formula & system & method & remark & result \\
\hline
RuCp2 adsorbed on bare α-quartz SiO2(0001), closed by siloxane bridges & molecular adsorbate, areal density 0.70 nm⁻² & RPA@PBEsol//r2SCAN+rVV10 & not checked against measurements & adsorption energy (negative if bound) -0.33 eV \\
SiBr4/hydroxylated m-ZrO2(-111), bridging OH density 4.5 nm⁻² & molecular adsorbate, areal density 0.75 nm⁻² & r2SCAN+rVV10 & not checked against measurements; partly dissociated, with a bond stretched by over 18%; a bond of the surface opens & adsorption energy (negative if bound) -2.28 eV \\
CH3CHNCH3(ads) on NiSi(111) with Ni/Si termination & - & r2SCAN+rVV10//rev-vdW-DF2 & the same calculation in rev-vdW-DF2 missed its lab check & adsorption energy (negative if bound) -2.52 eV; formation energy (against CH4(g), NH3(g) and H2(g)) 1.39 eV \\
SiHMe3 adsorbed on bare bixbyite In2O3(111) & molecular adsorbate, areal density 0.56 nm⁻² & HSE06-D3//r2SCAN+rVV10 & not checked against measurements; at best metastable, as a reacted form is lower in r2SCAN+rVV10 & adsorption energy (negative if bound) -0.93 eV \\
GeH2(ads) on clean Cu(111) & molecular adsorbate, areal density 1.14 nm⁻² & vdW-DF2 & the same calculation in r2SCAN+rVV10 missed its lab check; at best metastable, as a reacted form is lower in r2SCAN+rVV10 & adsorption energy (negative if bound) -1.60 eV \\
H2Se/anatase-TiO2(101), clean surface & molecular adsorbate, areal density 0.86 nm⁻² & RPBE-D3//r2SCAN+rVV10 & not checked against measurements & adsorption energy (negative if bound) -0.59 eV \\
NH adsorbed at the fluorinated (0001) face of α-Al2O3, 15.3 bridging F per square nanometre & molecular adsorbate, areal density 0.73 nm⁻² & ωB97M-V//r2SCAN+rVV10 & not checked against measurements; at best metastable, as a reacted form is lower in r2SCAN+rVV10 & adsorption energy (negative if bound) -0.10 eV \\
BMe3 adsorbed on Si(100)-(2×1), with one H on each dimer atom & molecular adsorbate, areal density 0.85 nm⁻² & rev-vdW-DF2//r2SCAN+rVV10 & not checked against measurements & adsorption energy (negative if bound) -0.29 eV \\
RhCl3 adsorbed on Rh(211) & - & rev-vdW-DF2 & this method missed its lab check; some starts fell apart, so it may be short-lived & adsorption energy (negative if bound) -6.21 eV; formation energy (against Rh(s), HCl(g) and H2(g)) -3.56 eV \\
adsorbed SiF4 on Si-terminated tetragonal MoSi2(112) & - & optB88-vdW//rev-vdW-DF2 & the same calculation in rev-vdW-DF2 missed its lab check & adsorption energy (negative if bound) -0.29 eV; formation energy (against HF(g), SiH4(g) and H2(g)) -5.65 eV \\
Si2H6* on Si-terminated CoSi2(111) & - & optB88-vdW//rev-vdW-DF2 & the same calculation in rev-vdW-DF2 missed its lab check; an adsorbed state has a lower form, perhaps behind a barrier & adsorption energy (negative if bound) -0.43 eV; formation energy (against SiH4(g) and H2(g)) -0.29 eV \\
AlMe2Cl adsorbed on a free monolayer of h-BN & coverage 0.74 per nm², intact & CCSD(T)-corrected RPA+rSE//r2SCAN+rVV10 & not checked against measurements; counts from the monomer, though the vapour can be largely dimers & adsorption energy (negative if bound) -0.53 eV \\
ClF3 adsorbed on β-Si3N4(0001) with 6.0 F and 6.0 NH per nm² & coverage 0.67 per nm², intact & rev-vdW-DF2//r2SCAN+rVV10 & not checked against measurements & adsorption energy (negative if bound) -0.32 eV \\
CH3I adsorbed on W(110) & - & r2SCAN+rVV10//rev-vdW-DF2 & the same calculation in rev-vdW-DF2 missed its lab check & adsorption energy (negative if bound) -1.43 eV; formation energy (against CH4(g), HI(g) and H2(g)) -0.69 eV \\
TiN(111) with 1 ML NH on the next N sites and adsorbed CF3COOH & molecular adsorbate, areal density 1.08 nm⁻² & rev-vdW-DF2 & not checked against measurements; an idealized termination & adsorption energy (negative if bound) -0.60 eV \\
GaCl3 adsorbed on the clean, buckled-dimer Ge(100)-p(2×2) surface & molecular adsorbate, areal density 0.78 nm⁻² & rev-vdW-DF2//r2SCAN+rVV10 & the same calculation in r2SCAN+rVV10 missed its lab check; counts from the monomer, though the vapour can be largely dimers & adsorption energy (negative if bound) -1.99 eV \\